First-principles data

- amorphous Ga-Zn oxide (Ga:Zn = 2:1), O atom (of those within 4 Å) whose 1s level changes most at an O vacancy (charge 0): r2SCAN with a full core hole (remark: such values missed their lab check; a learned potential made the glass; some sites include a lasting rearrangement of the glass) E_centroid (O K-edge XAS, 528–548 eV, 1 eV broadening, calibrated to expt. ZnO peak, avg. of the 13 sites bonded to 3 Ga) 538.78 eV, center of gravity of the O K-edge absorption between 528 and 548 eV, averaged over the 3 sites with 1 Ga and 3 Zn nearest neighbors (1 eV broadening, calibrated against the experimental ZnO peak) 538.47 eV, O K-edge onset shift relative to the same atom without the defect, averaged over 32 sites -0.33 eV, edge-onset shift ΔE in the O K-edge absorption spectrum versus the same atom in the defect-free host, lowest of 32 sites -1.07 eV, displacement of the oxygen K-edge absorption threshold energy from the same atom's defect-free value, maximum over 32 sites 0.56 eV, SD (1σ) of the shift in O K-edge XANES onset energy over 32 sites 0.42 eV